HSE06 hybrid DFT run on α-alumina, N_O-Ca_Al associate, charge -1, spin 1/2, about C1 symmetry, nucleus: Al with 5 O at 1.88 to 1.97 Å and 1 N at 1.96 Å, 1.96 Å from the atom with the most spin finished: quadrupole coupling eQVzz/h of ²⁷Al = -5.41 MHz, field-gradient asymmetry η = 0.34, net spin on the atom (in its Voronoi cell) = -0.002 electrons, net s spin on the atom (in its PAW sphere) = -0.002 electrons, net p spin on the atom (in its PAW sphere) = -0.004 electrons
r2SCAN on HSE06 geometries run on wurtzite aluminum nitride [P63mc, #186], Zr_Al-Hf_Al associate, charge -1, spin 1/2, about Cs symmetry, nucleus: Al with 4 N at 1.85 to 1.90 Å, 4.12 Å from the atom with the most spin, mean of 2 alike finished: quadrupole coupling eQVzz/h of ²⁷Al = -1.88 MHz, net spin on the atom (in its Voronoi cell) = 0.031 electrons